DFT results

We ran r2SCAN on HSE06 geometries on Se on P's site next to a vacancy of In in zinc-blende InP [F-43m] (charge -1, spin 1/2, about Cs symmetry, nucleus: In with 4 P at 2.54 to 2.57 Å, 2.55 Å from the atom with the most spin, mean of 2 alike) (remark: the isotropic part lacks core polarization; in a test radical the isotropic part was over 25% off the all-electron value) and found that its isotropic ¹¹⁵In hyperfine coupling a is -89.1 MHz and its axial ¹¹⁵In hyperfine coupling b (A∥ = a + 2b) is -2.02 MHz.

When GaMe3 adsorbed on hydroxylated α-Al2O3(0001), with 5.1 terminal OH and 5.1 bridging OH per nm² (molecular adsorbate, areal density 0.73 nm⁻²) is calculated with rev-vdW-DF2//r2SCAN+rVV10 (remark: not checked against measurements), the adsorption energy (negative if bound) is -0.75 eV.

When the W surface vacancy on C11b WSi2(110) with Si/W termination (unreconstructed surface) is calculated with r2SCAN meta-GGA (remark: not checked against measurements; this ideal face wouldn't be stable in equilibrium), the Vineyard attempt frequency (along [-110]) is 3.0 THz and the magnitude of the saddle's imaginary frequency (along [-110]) is 2.5 THz.

We ran HSE06 (partly with r2SCAN force constants) + T-matrix and Boltzmann transport on Ca on C's site in 4H-SiC [P63mc] (4H polytype, hexagonal (h) C site, charge +3, 1 unpaired electron, Ca relaxed off the site, no free-carrier scattering, 1e20 defects/cm³, 300 K, relaxation-time approximation) (remark: the same calculation in r2SCAN missed its lab check on dopants that give free carriers; the defect's scattering is probably a little low; leaves out scattering by the defect's spin or reorientation; may not be converged in the phonon mesh; rough, as its electronic state depends on the k-points) and found that its phonon frequency (below which 50% of the heat is carried) is 2.6 THz and its phonon mean free path (below which 50% of the heat is carried) is 480 nm.

When polar orthorhombic (Pca21) Hf0.5Zr0.5O2 with uncompensated vacancies on 3.12% of the O sites (clamped to the polar phase's (111) plane at 0% biaxial strain, in its own lowest orientation, one quasi-random Hf16Zr16O62 cell) is calculated with DFT-LDA (remark: not checked against measurements), the shortest edge of the pseudocubic cell is 4.990 Å, the middle edge of the pseudocubic cell is 5.002 Å and the longest edge of the pseudocubic cell is 5.195 Å.

We ran r2SCAN meta-GGA on a Zn atom (bonded to 4 O; to 5 O without the defect; 2.01 Å from the defect) at an O vacancy with one H 2.4 Å away (charge -1; as H on metal; the missing O was bonded to 1 In and 3 Zn; the metals nearest to the vacant site are In at 1.7 Å, Zn at 1.8 Å, Zn at 2.0 Å, Zn at 2.3 Å and In at 3.3 Å) in amorphous ternary oxide containing indium and zinc in a mole ratio of 1 to 3 (remark: not checked against measurements; a learned potential made the glass; it may ionize in a larger cell; metals trap two of the electrons, and in HSE06 such forms are almost never as stable as charge +1; without the cell's charged background, about 0.2 eV higher per unit of positive charge; with the core hole its sign may differ) and found that its initial-state Zn 1s binding-energy shift (relative to its element's mean in the defect-free film) is 0.21 eV and its initial-state Zn 1s binding-energy shift (relative to the same atom without the defect) is 0.57 eV.

When polar orthorhombic (Pca21) ZrO2 with Ga on 6.25% of the cation sites and compensating vacancies on 1.56% of the O sites ((111) film at +1% biaxial strain, one quasi-random Zr30Ga2O63 cell, uniform polarization reversal with the polar and spacer layers swapping roles) is calculated with r2SCAN+rVV10, the mean travel of the anions relative to the cations is 0.449 Å and the effective charge of an anion over its travel is -1.96 e.

We ran rev-vdW-DF2//r2SCAN+rVV10 on the reaction B(CH3)3(g) → B(CH3)2* + CH3* (dissociative adsorption) at two bonded surface atoms (bare Ge and bare Ge) on H-terminated Ge(110) except at the reaction site (periodic surface cell, 1.36 nm²) (remark: not checked against measurements) and found that its adsorption energy before reaction (negative if bound) is -0.33 eV and its reaction energy (from the separated reactants to the product) is -0.77 eV.

We ran HSE06 hybrid DFT on Br on the S site in ordered GeSe0.75S0.25 [P-1, #2] (ordered phase of the alloy) and found that its distance from the Br atom to its nearest neighbour, Ge (charge +1) is 2.65 Å and its displacement of the Br atom from the lattice site (charge +1) is 0.05 Å.

We ran LC-ωPBE-D3(BJ)/SMD//B3LYP-D4 on acid hydrolysis of the Si–O bond in the SiO2 cluster model Si(OH)3-OSi(OH)2F by aqueous H3O⁺ (microsolvated by 3 extra waters, 1 mol/L etchant, associative route, not the most favorable path found) (remark: this method missed its lab check; probably too high, as the hydronium must stay beside the bond) and found that its Gibbs energy barrier at 25 °C (largest rise from the reactants or any minimum reached first) is 105.0 kJ/mol.

We ran PBEsol ΔSCF on r2SCAN+rVV10 geometries on a C atom (in C13H17O4Zr; bonded to H, 2 C and Zr; C-C 1.49 to 1.53 Å, C-Zr 2.30 Å) of the adsorbed product of the step O-Zr(MeCp)2(OMe)* + O3 → O-Zr(MeCp)(OMe)(MeCpO3)* (earlier: Zr(MeCp)2Me(OMe) binds at O-H and loses Me as CH4) on SiO2(101) (α-cristobalite, single SiOH: 4.9 nm⁻²) (areal coverage of 0.61 per square nanometer) (remark: not checked against measurements; the product may have lower forms) and found that its core-level C 1s binding-energy shift (relative to C bonded to H, 2 C and Zr in gaseous Zr(MeCp)2Me(OMe), a mean over 4 such atoms) is -0.06 eV.

When a vacancy of N next to interstitial H in β-Si3N4 [P63/m] (on the N site with 3 Si neighbours at a mean 1.73 Å, net spin 0 μB at charge 0 and 1 μB at charge -1, in a metastable form at charge -1) is calculated with HSE06 hybrid DFT (remark: one charge is never the lowest (negative U); such values missed their lab check), the emission width at 0 K (hole capture at charge -1) is 0.55 eV.

We ran HSE06 hybrid DFT on Ir on the Ga site in ordered Ga0.125Al0.875N [Cm, #8] (ordered phase of the alloy) and found that its highest stable charge is 2 e.

We ran HSE06-D3(BJ)//r2SCAN+rVV10 on a neutral Al atom on Ge's site in bare Ge(111)-(2×2) surface with adatoms (periodic surface cell, 1.66 nm²) (remark: r2SCAN+rVV10 missed its lab check; may include the trapping of the dopant's carrier) and found that its segregation energy from the sixth atomic layer to an adatom's place (negative if favourable) is -0.22 eV, its segregation energy from the sixth atomic layer to the top atomic layer (a site that bears an adatom) (negative if favourable) is -0.11 eV, its segregation energy from the sixth atomic layer to the top atomic layer (a threefold site) (negative if favourable) is 0.24 eV, its segregation energy from the sixth atomic layer to the second atomic layer (negative if favourable) is -0.23 eV and its segregation energy from the sixth atomic layer to the third atomic layer (negative if favourable) is -0.17 eV.

When the band of the C-C stretch of CH bonded to two C and W (mixed with the bend of CH bonded to two C and two W; bend of CH bonded to two C and W; the highest in wavenumber of 3 such; one mode per cell) at the reacting site after the step aniline → NHPh* + H* (aniline dissociates at a bond to H) on bare W(110) (1.1 nm² cell) is calculated with rev-vdW-DF2 (remark: such values missed their lab check in r2SCAN+rVV10; the product may have lower forms), the harmonic wavenumber is 1376 cm-1.

When polar orthorhombic Hf0.5Zr0.5O2 (space group Pca2_1) with 3.12% of the cations replaced by La and 1.56% of the anions replaced by F (fully relaxed, one Zr16Hf15LaO63F SQS, uniform switching through the tetragonal P4_2/nmc structure) is calculated with HSE06 on r2SCAN+rVV10 geometries, the calculated band gap (at the transition state) is 5.93 eV.

When OH adsorbed on bare tetragonal W2N(001), of the β-Mo2N type (coverage 0.68 per nm², intact) is calculated with r2SCAN+rVV10 (remark: the clean slab may have lower forms; the surface is metastable, as it has a lower form; a bond of the surface opens), the net Bader charge on the adsorbate is -0.64 e, the work function change on adsorption is -0.11 eV and the magnitude of the adsorbate's Hirshfeld spin moment is 0.00 μB.

When an S atom (in F3S, which has no bond to the surface; bonded to 3 F) of reacted SF6 (split into F3S (with no bond to the surface), F (on In), F (on As) and F (on Ga)) on pristine In0.5Ga0.5As(110) (areal coverage of 0.69 per square nanometer) is calculated with r2SCAN on r2SCAN+rVV10 geometries (remark: the alloy is an ordered stand-in; other products may be lower), the Bader charge of S (ground state) is 2.65 e.

When an In atom (bonded to 5 O; to 6 O without the defect; 3.61 Å from the defect) at interstitial H (charge -1; as a hydroxyl; nearest metals In at 2.6 Å, In at 2.7 Å, In at 2.7 Å, In at 3.0 Å and In at 3.1 Å) in amorphous ternary oxide containing indium and zinc in a mole ratio of 5 to 1 is calculated with r2SCAN meta-GGA (remark: not checked against measurements; a learned potential made the glass; it may ionize in a larger cell; metals trap two of the electrons, and in HSE06 such forms are almost never as stable as charge +1; includes a lasting rearrangement of the glass; without the cell's charged background, about 0.2 eV higher per unit of positive charge; with the core hole its sign may differ), the initial-state In 1s binding-energy shift (relative to its element's mean in the defect-free film) is 0.11 eV and the initial-state In 1s binding-energy shift (relative to the same atom without the defect) is 0.07 eV.

We ran r2SCAN meta-GGA on interstitial H in amorphous In-Sn oxide (In:Sn = 9:1) (mean over sites) (remark: a learned potential made the glass; not checked against measurements; some of its traps are shallow in r2SCAN, and may ionise in a larger cell) and found that its energy as a hydroxyl beside two trapped electrons less that as a hydride (charge -1) is -0.18 eV.

When a Zn atom (neighbours O at 1.92, 2.00 and 2.12 Å; H at 1.63 Å; nearest metal Ga at 2.93 Å; 1.64 Å from the defect) at an O vacancy with one H 3.8 Å away (charge -1; as H on metal; the missing O was bonded to 1 In, 1 Ga and 2 Zn; the metals nearest to the vacant site are Zn at 1.6 Å, In at 1.6 Å, Zn at 2.1 Å, Zn at 2.4 Å and Ga at 2.9 Å) in a-In–Ga–Zn–O with cation ratio In:Ga:Zn = 1:1:4 is calculated with r2SCAN meta-GGA (remark: not checked against measurements; a learned potential made the glass; it may ionize in a larger cell; metals trap two of the electrons, and in HSE06 such forms are almost never as stable as charge +1; without the cell's charged background, about 0.2 eV higher per unit of positive charge; with the core hole its sign may differ), the initial-state Zn 1s binding-energy shift (relative to its element's mean in the defect-free film) is 0.83 eV and the initial-state Zn 1s binding-energy shift (relative to the same atom without the defect) is 0.63 eV.

We ran r2SCAN ΔSCF on r2SCAN+rVV10 geometries on a C atom (bonded to O and W; one of 6 alike) of intact adsorbed W(CO)6 on monoclinic HfO2 (-111) surface after fluorination (18.3 × 10¹⁴ F atoms/cm²) (areal coverage of 0.76 per square nanometer) (remark: its lab check passed, but had no case like this; the surface is metastable, as it has a lower form; a bond of the surface opens) and found that its core-level C 1s binding energy (from the vacuum level of the adsorbate-free surface, calibrated to one measured line) is 293.28 eV.

When the reaction SiH3CH3(g) → SiH2CH3* + H* (dissociative adsorption) at the two atoms of one dimer (bare Ge and bare Ge) on clean Si(001)-2x1 surface whose first and second atomic layers are Ge (periodic surface cell, 2.36 nm²) is calculated with r2SCAN+rVV10, the Si-Ge distance at the transition state (a bond that the reaction forms) is 2.72 Å, the H-Ge distance at the transition state (a bond that the reaction forms) is 1.64 Å, the Si-H distance at the transition state (a bond that the reaction breaks) is 1.84 Å and the lower bound on the transition state's imaginary frequency is 301 cm-1.

We ran HSE06 ΔSCF on r2SCAN+rVV10 geometries on a Cl atom (bonded to Cl, and to Zr of the surface; accepting an H bond from O) of intact adsorbed Cl2 on hydroxylated m-ZrO2(-111) slab with 4.5 bridge-bonded OH per nm² of surface (areal coverage of 0.75 per square nanometer) (remark: not checked against measurements; at best metastable, as a reacted form is lower; a bond of the surface opens; less sure, as electrons probably drifted into a level that the hole pulls down) and found that its core-level Cl 2p3/2 binding-energy shift (relative to Cl bonded to Cl in gaseous Cl2) is -4.54 eV.

We ran one-shot HSE06 on r2SCAN+rVV10 orbitals and geometries on a freestanding corundum-type Al2O3 (α phase, R-3c) nanosheet with (0001) faces and a thickness of 7 cation layers ((hkl) relative to a 4.8 Å × 4.8 Å × 13.0 Å cell, 2 × 2 in-plane supercell, adsorbate-free, 2 Ca on Al sites with 1 V_O per 78 Å² cell, dopants in the slab's central layers) (remark: not checked against measurements; includes a lasting rearrangement of the host; the k-mesh can miss a band edge) and found that its ionisation energy (face with the higher vacuum level) is 7.23 eV, its ionisation energy (face with the lower vacuum level) is 6.79 eV, its electron affinity (face with the higher vacuum level) is 1.62 eV, its electron affinity (face with the lower vacuum level) is 1.18 eV and its calculated band gap (counting any surface states) is 5.61 eV.

We ran r2SCAN meta-GGA on NiSi (MnP-type), (011) twin boundary, Mo on Ni site (Ni substitutional site, 2.7 Å off the boundary plane, 1 solute/0.66 nm²) (remark: not checked against measurements) and found that its segregation energy from a substitutional site in bulk NiSi (negative if bound) is -0.17 eV.

When polar orthorhombic (Pca21) HfO2 with Se on 1.56% of the anion sites (homogeneous switching, Pca2_1 → Pbcm → Pca2_1 with O crossing the cation planes, stress-free Hf32O63Se cell) is calculated with HSE06 on r2SCAN+rVV10 geometries (remark: not checked against measurements), the switching barrier is 169.7 meV per formula unit.

We ran HSE06 on r2SCAN geometries on an O atom (bonded to 3 In and 1 Ga; 3.12 Å from the defect) at an O vacancy with one H 2.6 Å away (charge -1; as H on metal; the missing O was bonded to 3 In; the metals nearest to the vacant site are In at 1.6 Å, In at 2.2 Å, In at 2.5 Å, In at 2.8 Å and Ga at 3.0 Å) in amorphous ternary oxide containing indium and gallium in a mole ratio of 3 to 1 (remark: such values missed their lab check; a learned potential made the glass; it may ionize in a larger cell; metals trap two of the electrons, and in HSE06 such forms are almost never as stable as charge +1) and found that its quadrupole coupling C_Q of ¹⁷O is 2.99 MHz.

We ran r2SCAN+rVV10 on the band of the Ga-C stretch of CH3 bonded to Ga (one mode per cell) at the reacting site before the step AlMe2* → AlMe* + Me* (earlier: AlMe3 monomer dissociates at its bond to Me) on clean a-InGaZnO4 (supercell cross-section 1.2 nm²) (remark: one small patch, and a learned potential made the glass) and found that its mean length of the stretching bonds is 1.942 Å and its Cartesian force constant between the bond's two atoms (along the bond) is 12.5 eV/Å².

We ran harmonic transition-state theory on r2SCAN+rVV10//rev-vdW-DF2 on the dissociation of adsorbed SiCl3I into adsorbed SiCl2I and Cl on Mo/Si-terminated tetragonal MoSi2(110) (remark: the same calculation in rev-vdW-DF2 missed its lab check on barriers; the barrier may be too low, as DFT didn't follow the whole path) and found that its log10 of the forward rate constant in s⁻¹ (200 °C) is 9.2, its log10 of the forward rate constant in s⁻¹ (300 °C) is 9.8, its log10 of the forward rate constant in s⁻¹ (400 °C) is 10.2, its log10 of the backward rate constant in s⁻¹ (300 °C, per site at unit coverages) is 3.9 and its log10 of the reaction probability per collision from the gas (300 °C) is 0.0.

We ran r2SCAN on HSE06 geometries on C on the N site adjacent to Be on the B site in c-BN (charge -1, spin 1/2, about C3v symmetry, nucleus: N with 3 B at 1.53 Å and 1 Be at 1.63 Å, 2.76 Å from the atom with the most spin, mean of 3 alike) (remark: in a test radical the isotropic part was over 25% off the all-electron value) and found that its isotropic ¹⁴N hyperfine coupling a is 4.87 MHz and its axial ¹⁴N hyperfine coupling b (A∥ = a + 2b) is 1.67 MHz.

We ran LDA on r2SCAN+rVV10 geometries on a freestanding (0001)-oriented film of wurtzite GaN (P63mc, 7 cation layers thick) (2×2 cell (35 Å²), OH⁻ on the +P face and H⁺ on the −P face, 3 each, 1 Sc-for-Ga substitution(s) in the outermost cation layer at the −P surface) (remark: not checked against measurements; sensitive to the arrangement of H) and found that its change on doping in the vacuum-level step (polarization's positive face minus polarization's negative face) is -0.06 eV.